DFT results

Compound; Case; Functional; Remark; ΔE vs. AbC AcB stacking [meV per unit cell]; Vertical separation between the closest atomic planes of neighboring layers [Å]
ZrSSe (S/Zr/Se, bottom to top) atop monolayer SnS2, AbC BaC stacking; stacking written from the bottom layer up, anion sites capitalized, lattice mismatch fully accommodated by strain; rev-vdW-DF2; "not checked against measurements; sensitive to the choice of valence shells"; -15.82; 2.927
a bilayer of BiTeCl (Cl-Bi-Te from the bottom) on BiTeCl (Te-Bi-Cl from the bottom) midway between AbC AcB and AbC BaC stacking; sites lettered from the bottom, anions in capitals; optB86b-vdW; "not checked against measurements; sensitive to the choice of valence shells"; 25.04; 2.873